DFT results

thomsenolite (NaCaAlF6·H2O) by r²SCAN => nearest-neighbour O–H distance 0.97 angstrom, nearest-neighbour H–F distance 1.71 angstrom, nearest-neighbour Al–F distance 1.79 angstrom, nearest-neighbour Ca–F distance 2.29 angstrom, nearest-neighbour Na–F distance 2.31 angstrom
rhombohedral Swarts reagent (space group R-3) by r²SCAN+rVV10 => nearest-neighbour Sb–F distance 1.96 angstrom
ZnCr4Se8 (space group F-43m) by r²SCAN => nearest-neighbour Zn–Se distance 2.41 angstrom, nearest-neighbour Cr–Se distance 2.48 angstrom
monoclinic C14H11N3O4 (space group P2_1) by r²SCAN+rVV10 => nearest-neighbour H–N distance 1.04 angstrom, nearest-neighbour C–H distance 1.08 angstrom, nearest-neighbour O–N distance 1.23 angstrom, nearest-neighbour C–O distance 1.25 angstrom, nearest-neighbour C–N distance 1.32 angstrom, shortest C–C distance 1.39 angstrom